Simulation summary

1. silicon dioxide (Ibam): r2SCAN meta-GGA conduction-band effective mass along b 0.50 m_0, electron effective mass along the c axis 0.52 m_0, electron effective mass along a 0.52 m_0 [lab value: SiO2 (amorphous): electron mass 0.5 m_e (film, tunnelling effective mass, thermally grown thin oxide, Fowler-Nordheim tunnelling)]
2. Fr₂Cu₂F₇ (francium copper fluoride) (C2/m): r2SCAN meta-GGA conduction-band effective mass along b 6.0 m_0, effective electron mass at 2° to the a* axis 8.2 m_0
3. CaYAlO4 (I4mm): r2SCAN meta-GGA conduction-band effective mass parallel to the ab plane 0.55 m_0, electron effective mass along the c axis 0.75 m_0
4. K₂LiNpS₄ (potassium lithium neptunium sulfide) (P2/m): r2SCAN meta-GGA conduction-band effective mass along b 4.3 m_0, conduction-band effective mass at 2° from the c axis 15 m_0
5. FrH₂AsO₄ (Fdd2): r2SCAN meta-GGA conduction-band effective mass along b 0.43 m_0, electron effective mass along a 0.44 m_0, electron effective mass along the c axis 0.50 m_0
6. C₁₀H₄O₂S₂ (P2₁/c): r2SCAN+rVV10 electron effective mass along a 1.7 m_0, conduction-band effective mass along b 1.9 m_0, conduction-band effective mass normal to the (001) plane 18 m_0
7. KGe2V3O9 (P63/mmc): r2SCAN+U conduction-band effective mass parallel to the ab plane 15 m_0
8. InPF6 (R-3m): r2SCAN meta-GGA conduction-band effective mass parallel to the ab plane 0.91 m_0, electron effective mass along the c axis 0.97 m_0
9. LiBaSmS3 (Pnma): r2SCAN meta-GGA conduction-band effective mass along b 0.32 m_0, electron effective mass along the c axis 0.61 m_0, electron effective mass along a 0.79 m_0
10. Na₆Ge₂S₇ (C2/c): r2SCAN meta-GGA effective electron mass at 7° to the a* axis 0.48 m_0, conduction-band effective mass along b 0.49 m_0, conduction-band effective mass at 7° from the c axis 0.53 m_0
11. Ca₂Cu₂ZrS₅ (calcium copper zirconium sulfide) (C2/m): r2SCAN meta-GGA conduction-band effective mass along b 0.30 m_0, electron effective mass at 10° from [101̄] 0.43 m_0, electron effective mass at 10° from [101] 3.3 m_0
12. strontium orthogermanate (Fddd): r2SCAN meta-GGA conduction-band effective mass along b 0.38 m_0, electron effective mass along a 0.41 m_0, electron effective mass along the c axis 0.46 m_0
13. Na₂V₃O₁₃P₂ (Pccn): r2SCAN+U conduction-band effective mass along b 8.0 m_0, electron effective mass along a 9.4 m_0
14. Ca₂PaN₃ (calcium protactinium nitride) (Immm): r2SCAN meta-GGA conduction-band effective mass along b 0.63 m_0, electron effective mass along a 0.84 m_0, electron effective mass along the c axis 1.7 m_0
15. HoCsSiS₄ (P2₁2₁2₁): r2SCAN+rVV10 conduction-band effective mass along b 0.83 m_0, electron effective mass along a 1.3 m_0
16. RaSr₄Se₅ (radium strontium selenide) (C2/m): r2SCAN+rVV10 conduction-band effective mass along b 0.39 m_0, effective electron mass m*e (∥ [101̄]) 0.39 m_0, electron effective mass at 21° from [101] 0.46 m_0